First-principles data

Within r2SCAN on HSE06 geometries, vanadium on the zirconium site in monoclinic ZrO2 (#14) (charge 0, spin 1/2, about C1 symmetry, nucleus: Zr with 7 O at 2.04 to 2.29 Å, 3.15 Å from the atom with the most spin) (remark: hardly checked against measurements for such a metal; the isotropic part lacks core polarization; in a test radical the isotropic part was over 25% off the all-electron value) is found to have a b(⁹¹Zr) (axial hf coupling, A∥ = a + 2b) of -0.98 MHz.
Within DD-PBE0 on HSE06 geometries, a complex of fluorine on the oxygen site and fluorine on the oxygen site (F_{O}–F_{O}) in ordered Hf0.5Zr0.5O2 (#7) (polar orthorhombic phase, Hf and Zr in alternate (001) planes, charge +1, spin 1/2, on the O site with 1 Hf and 2 Zr at a mean 2.11 Å and the O site with 2 Hf and 1 Zr at a mean 2.11 Å, about C1 symmetry, nucleus: Zr with 5 O at 2.13 to 2.22 Å and 2 F at 2.18 to 2.33 Å, with the most spin) (remark: hardly checked against measurements for such a metal; this charge is never the stable one; the orbital term is left out, and may be large; the isotropic part lacks core polarization) is found to have a b(⁹¹Zr) (axial hf coupling, A∥ = a + 2b) of -21.9 MHz.